DFT results

r2SCAN gives CeRh3B2 (space group P6/mmm) a real part ε1 of the complex permittivity for 633 nm light of -1.1 and an imaginary relative permittivity (2nk) at 633 nm of 20.
r2SCAN predicts that Ca2Ir2AlSn3 (space group Cm) has a real part ε1 of the complex permittivity for 633 nm light of 0.81 and an imaginary relative permittivity (2nk) at 633 nm of 14.
r2SCAN predicts that PdPtAgB (space group R3m) has a real part ε1 of the complex permittivity for 633 nm light of -7.2 and an imaginary relative permittivity (2nk) at 633 nm of 18.
r2SCAN predicts that Mg2Pd5Zn5 (space group C2/m, no. 12) has a real part ε1 of the complex permittivity for 633 nm light of -12 and an imaginary relative permittivity (2nk) at 633 nm of 9.5.
r2SCAN predicts that YNi3ZnB (space group P6/mmm) has a real part ε1 of the complex permittivity for 633 nm light of -8.0 and an imaginary relative permittivity (2nk) at 633 nm of 15.
r2SCAN gives Mg2Ni5B2As (space group P4/mbm) a real part ε1 of the complex permittivity for 633 nm light of -1.5 and an imaginary relative permittivity (2nk) at 633 nm of 19.
r2SCAN gives Ti2FeRh (space group P4/mmm) a real part ε1 of the complex permittivity for 633 nm light of 1.7 and an imaginary relative permittivity (2nk) at 633 nm of 21.
r2SCAN predicts that La2MgPt3Si4 (space group P-4m2, no. 115) has a real part ε1 of the complex permittivity for 633 nm light of 3.2 and an imaginary relative permittivity (2nk) at 633 nm of 14.
r2SCAN+rVV10 gives La4GeBi2Se (space group P2/m, no. 10) a real part ε1 of the complex permittivity for 633 nm light of 6.4 and an imaginary relative permittivity (2nk) at 633 nm of 7.9.
r2SCAN gives CaPt4Au (space group F-43m) a real part ε1 of the complex permittivity for 633 nm light of -4.1 and an imaginary relative permittivity (2nk) at 633 nm of 15.
r2SCAN+rVV10 gives InTi4Se8 (space group R-3m, no. 166) a real part ε1 of the complex permittivity for 633 nm light of 0.79 and an imaginary relative permittivity (2nk) at 633 nm of 9.5.
r2SCAN gives ordered YMg0.75Zn0.25 (space group P4/mmm, no. 123) a real part ε1 of the complex permittivity for 633 nm light of -2.5 and an imaginary relative permittivity (2nk) at 633 nm of 17.
r2SCAN predicts that MnPtSb (space group F-43m, no. 216) has a real part ε1 of the complex permittivity for 633 nm light of 6.1 and an imaginary relative permittivity (2nk) at 633 nm of 4.8.
r2SCAN gives Hf6PtAu (space group Pm-3, no. 200) a real part ε1 of the complex permittivity for 633 nm light of -7.1 and an imaginary relative permittivity (2nk) at 633 nm of 37.
r2SCAN gives LaAgAl (space group C2/m, no. 12) a real part ε1 of the complex permittivity for 633 nm light of -2.5 and an imaginary relative permittivity (2nk) at 633 nm of 20.
r2SCAN gives Ni3Cu (space group C2/m, no. 12) a real part ε1 of the complex permittivity for 633 nm light of -13 and an imaginary relative permittivity (2nk) at 633 nm of 18.
r2SCAN gives Nd2Ni5B4 (space group C2/m, no. 12) a real part ε1 of the complex permittivity for 633 nm light of -1.7 and an imaginary relative permittivity (2nk) at 633 nm of 17.
r2SCAN gives SrCoZn2Ga (space group P4/mmm, no. 123) a real part ε1 of the complex permittivity for 633 nm light of 12 and an imaginary relative permittivity (2nk) at 633 nm of 24.
r2SCAN+rVV10 predicts that LaSn2Bi2 (space group Cmcm, no. 63) has a real part ε1 of the complex permittivity for 633 nm light of -19 and an imaginary relative permittivity (2nk) at 633 nm of 27.
r2SCAN predicts that MoPt2GeSi2 (space group Pmc21, no. 26) has a real part ε1 of the complex permittivity for 633 nm light of 12 and an imaginary relative permittivity (2nk) at 633 nm of 18.
r2SCAN gives La6RuRh (space group R-3, no. 148) a real part ε1 of the complex permittivity for 633 nm light of -4.7 and an imaginary relative permittivity (2nk) at 633 nm of 19.
r2SCAN predicts that LaIrPdSn2 (space group P4/nmm, no. 129) has a real part ε1 of the complex permittivity for 633 nm light of -3.0 and an imaginary relative permittivity (2nk) at 633 nm of 9.7.
r2SCAN predicts that VCrMn2 (space group P4/mmm, no. 123) has a real part ε1 of the complex permittivity for 633 nm light of 8.2 and an imaginary relative permittivity (2nk) at 633 nm of 18.
r2SCAN predicts that Ca2Pt4CuP3 (space group P-4m2) has a real part ε1 of the complex permittivity for 633 nm light of 1.0 and an imaginary relative permittivity (2nk) at 633 nm of 14.
r2SCAN predicts that CaMg3Al2 (space group C2/m, no. 12) has a real part ε1 of the complex permittivity for 633 nm light of -17 and an imaginary relative permittivity (2nk) at 633 nm of 27.
r2SCAN gives Ba4Pd2Ag5 (space group P2/m, no. 10) a real part ε1 of the complex permittivity for 633 nm light of -0.99 and an imaginary relative permittivity (2nk) at 633 nm of 11.
r2SCAN predicts that Ca3LaS4 (space group Cmmm) has a real part ε1 of the complex permittivity for 633 nm light of 2.2 and an imaginary relative permittivity (2nk) at 633 nm of 1.0.
r2SCAN gives Bi2HgNpO8 (space group Cmmm, no. 65) a real part ε1 of the complex permittivity for 633 nm light of 4.9 and an imaginary relative permittivity (2nk) at 633 nm of 1.7.
r2SCAN predicts that LaRu2Sn2 (space group I4/mmm, no. 139) has a real part ε1 of the complex permittivity for 633 nm light of 2.3 and an imaginary relative permittivity (2nk) at 633 nm of 15.
r2SCAN predicts that Sc2Pd9Cu (space group P4/mmm) has a real part ε1 of the complex permittivity for 633 nm light of 9.7 and an imaginary relative permittivity (2nk) at 633 nm of 19.
r2SCAN gives La2Ag3In (space group Fmmm, no. 69) a real part ε1 of the complex permittivity for 633 nm light of -10 and an imaginary relative permittivity (2nk) at 633 nm of 15.
r2SCAN predicts that Sr2Cu3InGe4 (space group P-4m2, no. 115) has a real part ε1 of the complex permittivity for 633 nm light of 4.3 and an imaginary relative permittivity (2nk) at 633 nm of 14.